r²SCAN predicts that Nb<sub>5</sub>PbSe<sub>8</sub> (space group C2/m) has a worst-axis ρ<sub>0λ</sub> of 188 ×10⁻¹⁶ Ω m² and a spin polarization of the current of 12 %. r²SCAN gives Tl2Zn(SO4)2·6H2O (space group P21/c) an electron band mass of 0.97 m_0. r2SCAN+rVV10 gives Ba<sub>5</sub>P<sub>8</sub> (space group C2/m) an elastic shear modulus of 24.3 GPa, a Young's modulus E of 61.4 GPa, a lateral contraction ratio ν of 0.26, a mass per unit volume of 4.04 g/cm3, a bulk modulus (K) of 43.1 GPa and a universal elastic anisotropy index of 0.42. r2SCAN+rVV10 predicts that tantalum triselenide (space group P2<sub>1</sub>/m) has a single-crystal elastic constant C11 of 57.5 GPa, a single-crystal elastic constant C12 of 19.0 GPa, a single-crystal elastic constant C13 of 25.4 GPa, a single-crystal elastic constant C22 of 172 GPa, a single-crystal elastic constant C23 of 23.7 GPa and a single-crystal elastic constant C33 of 94.6 GPa. r2SCAN+rVV10 predicts that Ca<sub>2</sub>Cs<sub>3</sub>PaS<sub>6</sub> (space group C2/m) has an energy separation between the two highest valence bands of 0.04 eV. r²SCAN predicts that AuCu<sub>6</sub>Rh (space group P4/mmm) has a density of states at the Fermi energy of 0.43 per eV per atom. r²SCAN predicts that Al<sub>2</sub>La<sub>3</sub>Ni<sub>4</sub> (space group C2/m) has a 3p orbital population per Al atom (occupied states) of 2.3 and a normalized first moment of the occupied Al 3p projected density of states about E<sub>F</sub> of -2.47 eV. r²SCAN predicts that AuGaLa (space group Pnma) has an absorptive part of the interband relative permittivity at 0.5 eV of 30, an absorptive part of the interband relative permittivity at 0.75 eV of 36, an absorptive part of the interband relative permittivity at 1 eV of 34, an absorptive part of the interband relative permittivity at 1.25 eV of 29, an absorptive part of the interband relative permittivity at 1.5 eV of 21 and an absorptive part of the interband relative permittivity at 2 eV of 18. r²SCAN gives La<sub>2</sub>Rh<sub>12</sub>Si<sub>7</sub> (space group P-6) an absorptive part of the interband relative permittivity at 0.5 eV of 53, an absorptive part of the interband relative permittivity at 0.75 eV of 46, an absorptive part of the interband relative permittivity at 1 eV of 45, an absorptive part of the interband relative permittivity at 1.25 eV of 38, an absorptive part of the interband relative permittivity at 1.5 eV of 31 and an absorptive part of the interband relative permittivity at 2 eV of 23. r²SCAN predicts that Ge<sub>2</sub>PPd<sub>8</sub> (space group C2/m) has a bulk modulus K of 166 GPa. HSE06 predicts that Rb2VBr4 (space group I4/mmm) has a highest V on-site moment magnitude within atom-centered spheres of 2.58 Bohr magnetons. r2SCAN + SOC gives AlMn<sub>2</sub>V<sub>3</sub> (space group P4mm) a magnetic polarization J (spin only) of 0.38 T.